DFT results

crystal & functional & remark & harmonic free energy of adsorption at 10 Pa (200 °C) [eV] & harmonic free energy of adsorption at 10 Pa (300 °C) [eV] & harmonic free energy of adsorption at 10 Pa (400 °C) [eV] \\
\hline
NO adsorbed on δ-Ni$_2$Si(100) (b < a < c setting) with Ni termination & optB88-vdW//rev-vdW-DF2 & the same calculation in rev-vdW-DF2 missed its lab check on binding energies & -0.92 & -0.69 & -0.46 \\
(CH$_3$)$_3$CNH$_2$ adsorbed on the Si-terminated (112) surface of tetragonal MoSi$_2$ & rev-vdW-DF2 & this method missed its lab check on binding energies & -0.03 & 0.24 & 0.49 \\
Cl* on Ru(0001) & optB88-vdW//rev-vdW-DF2 & the same calculation in rev-vdW-DF2 missed its lab check on binding energies & -2.92 & -2.71 & -2.50 \\
adsorbed HCOOH on Rh(211) & rev-vdW-DF2 & this method missed its lab check on binding energies & 0.18 & 0.42 & 0.66 \\